Calculated properties

1. polar orthorhombic hafnia (Pca2<sub>1</sub>, no. 29), V<sub>O</sub>-N<sub>O</sub> pair, charge 0, spin 1/2, on the O site with 3 Hf at a mean 2.10 Å and the O site with 4 Hf at a mean 2.18 Å, about C1 symmetry, nucleus: O with 4 Hf at 2.13 to 2.29 Å, 2.13 Å from the atom with the most spin: DD-PBE0 on HSE06 geometries (remark: the electron may be partly the host's own) isotropic ¹⁷O hyperfine coupling a -14.0 MHz, axial ¹⁷O hyperfine coupling b (A∥ = a + 2b) -2.09 MHz, quadrupole coupling eQVzz/h of ¹⁷O -1.16 MHz, net spin on the atom (in its Voronoi cell) 0.014 electrons
2. alpha-quartz SiO2 (P3221), C on O's site next to Mg on Si's site, charge -1, spin 1/2, about C1 symmetry, nucleus: O with 2 Si at 1.59 to 1.63 Å, 2.87 Å from the atom with the most spin: r2SCAN on HSE06 geometries (remark: in a test radical the isotropic part was over 25% off the all-electron value) isotropic ¹⁷O hyperfine coupling a -21.0 MHz, axial ¹⁷O hyperfine coupling b (A∥ = a + 2b) -2.84 MHz
3. α-aluminum oxide, H<sub>i</sub>-H<sub>i</sub> pair, charge +1, spin 1/2, about C1 symmetry, nucleus: O with 4 Al at 1.86 to 2.00 Å and 2 H at 1.99 to 2.12 Å, 2.12 Å from the atom with the most spin: DD-PBE0 on HSE06 geometries (remark: this charge is never the stable one) isotropic ¹⁷O hyperfine coupling a -29.1 MHz, axial ¹⁷O hyperfine coupling b (A∥ = a + 2b) -9.29 MHz, quadrupole coupling eQVzz/h of ¹⁷O 2.12 MHz, net spin on the atom (in its Voronoi cell) 0.050 electrons
4. monoclinic ordered Hf<sub>0.5</sub>Zr<sub>0.5</sub>O<sub>2</sub> (Pc, no. 7), Cu<sub>Hf</sub> center, polar orthorhombic phase, Hf and Zr in alternate (001) planes, charge -1, spin 1, about C1 symmetry, nucleus: O with 1 Cu at 2.07 Å, 2 Zr at 2.14 to 2.28 Å and 1 Hf at 2.25 Å, 2.07 Å from the atom with the most spin: HSE06 hybrid DFT isotropic ¹⁷O hyperfine coupling a -23.0 MHz, axial ¹⁷O hyperfine coupling b (A∥ = a + 2b) -10.7 MHz, quadrupole coupling eQVzz/h of ¹⁷O -2.73 MHz, field-gradient asymmetry η 0.49, net spin on the atom (in its Voronoi cell) 0.122 electrons, net s spin on the atom (in its PAW sphere) 0.006 electrons
5. monoclinic IGZO (P2/m, no. 10), V<sub>Zn</sub> center, Ga and Zn ordered in rows, charge -1, spin 1/2, about Cs symmetry, nucleus: O with 2 Ga at 1.84 Å and 1 Zn at 2.16 Å, 3.06 Å from the atom with the most spin: DD-PBE0 on HSE06 geometries (remark: this charge is never the stable one) isotropic ¹⁷O hyperfine coupling a -5.40 MHz, axial ¹⁷O hyperfine coupling b (A∥ = a + 2b) -5.12 MHz, quadrupole coupling eQVzz/h of ¹⁷O -4.83 MHz, net spin on the atom (in its Voronoi cell) 0.027 electrons